Calculated properties

formula	symmetry	system	theory	result
AlScN2	P3m1	-	GW (G0W0@r²SCAN)	calculated minimum direct band gap 4.707 eV
NaSbO2	C2/c	-	r²SCAN+D3(BJ)-ATM	average high-frequency dielectric constant 4.084; directionally averaged long-wavelength refractive index 2.021
Rh3Al	Pm-3m	-	hybrid DFT (HSE06)	average volume per atom 13.5 A^3/atom
Sn3ZrSe8	P2/m	cell parameters taken from VSn3Se8	DFT (r2SCAN)	DOS within ~0.4 eV of E_F 0.203 states/eV per atom